Computed values

InGaZnO₄ in the amorphous phase, Ga atom (bonded to 5 O; to 6 O without the defect; 2.25 Å from the defect) at an O vacancy holding one H (charge +1; as H on metal; the missing O was bonded to 2 In, 1 Ga and 1 Zn; nearest metals In at 2.0 Å, Zn at 2.1 Å, Ga at 2.2 Å, In at 2.8 Å and Zn at 3.2 Å) by HSE06 on r2SCAN geometries (remark: such values missed their lab check; a learned potential made the glass) → ⁷¹Ga QCC (C_Q) 20.0 MHz
glassy GaF₃, vacancy left by removing a top Ga atom (originally bonded to 5 F) and 3 F, periodic surface cell, 1.39 nm² in area by rev-vdW-DF2//r2SCAN+rVV10 (remark: not checked against measurements; one site of one small amorphous model) → change in energy once the other metal atoms can change sites -0.03 eV